First-principles data

Compound, Space group, Case, Theory, Remark, E_vac − EF [eV]
TaMnTe2, P21/c, "two-dimensional crystal, 2 layers", rVV10, -, 4.39
platinum digermanide (PtGe2), Pnnm, "(110) slab, 12.7 Å film", HSE06, -, 4.38
Fe4PtNi, -, "(110)-oriented slab, about 8 Å thick (on the ordered crystal's own axes)", HSE06, -, 4.79
Mg4La2PtPd(010) surface, Amm2, 4.3 Å film, r²SCAN+D3(BJ)+SOC, -, 2.76
CsCl-type VRu(110) surface, -, 10.5 Å film, rVV10, -, 4.88
Ti3MoN2(100) surface, C2/m, 8.5 Å film, r2SCAN, -, 3.29
MgGa12(001) surface, Im-3, 11.6 Å film, HSE06, -, 4.19
SrLa4Ag5, -, "(110)-oriented slab, about 8 Å thick, with Au for the outermost Ag", HSE06, -, 2.85
MgLaCuZn(110) surface, F-43m, 9.7 Å film, HSE06, -, 2.96
Ni5SiSe2, I4/mmm, "sheet, 2 layers", LDA, -, 4.85
V5Sn, Cmmm, "(100) surface, 6.5 Å film", r²SCAN+D3(BJ), -, 4.86
MgSc2Br6, C2/m, "two-dimensional crystal, 1 layer", N12, -, 3.64
Hf3Si2(101) surface, P4/mbm, 4.8 Å film, PBEsol, -, 3.83
WSe2, -, "Ta substituting for W in a sheet, 1 in 12", HSE06, -, 5.35
Co3Pd(0001) surface, P63/mmc, 8.2 Å film, HISS, doubtful: the result may owe much to the strain of another method's geometry, 4.25
SrMnIrP2, I-4m2, "(100) surface, 7.9 Å film", r2SCAN, -, 3.89
GeSi3C, R-3m, "(11-20) surface, 5.4 Å film", r2SCAN, -, 4.75
HfWSi, -, "(100) film, about 10 Å thick, with Zr for the outermost Hf", r2SCAN, -, 3.16
BaCu2Al, -, "(10-10) film, about 7 Å thick (on the ordered crystal's own axes), with Au for the outermost Cu", HSE12s, -, 3.23
Zr6NbRh5(001) surface, Immm, 6.9 Å film, HSE06, -, 4.02
Mg8Ag2In, Imm2, "(010) surface, 21.3 Å film", HSE06, doubtful, 3.76
PtPS(001) surface, P213, 8.7 Å film, r²SCAN+D3(BJ), -, 5.43
Ti4SbN2S(11-20) surface, P-6m2, 7.9 Å film, HSEsol, -, 3.88
Ti4VN4(001) surface, I4/m, 6.3 Å film, LDA, doubtful, 3.35